DFT results

amorphous indium gallium oxide with an atomic In:Ga ratio of 1:1, Ga atom (bonded to 5 O; 2.65 Å from the defect) at interstitial H (charge -1; as a hydroxyl; nearest metals Ga at 2.3 Å, Ga at 2.6 Å, In at 2.6 Å, Ga at 2.6 Å and In at 2.7 Å) by r2SCAN meta-GGA (remark: not checked against measurements; a learned potential made the glass; metals trap two of the electrons, and in HSE06 such forms are almost never as stable as charge +1; includes a lasting rearrangement of the glass; without the cell's charged background, about 0.2 eV higher per unit of positive charge; with the core hole its sign may differ) → Ga 1s XPS binding energy shift (initial-state approximation) referenced to the mean of all Ga sites in the defect-free film 0.30 eV, ΔEB(Ga 1s, initial state) with respect to the same site in the defect-free cell 0.15 eV
the aqueous oxidation of the Si-Si bond of SiH(SiH3)2-SiH3 (a cluster model of silicon) by H2O2, 6 further explicit waters, etchant at 1 mol/L, multistep oxidation by r²SCAN-D4/SMD//B3LYP-D4 (remark: this method missed its lab check) → overall free-energy barrier ΔG‡ (25 °C, largest climb from the reactants or any earlier minimum) 80.7 kJ/mol, log10 of the Eyring rate constant per bond (s⁻¹) at 25 °C and 1 M etchant -1.3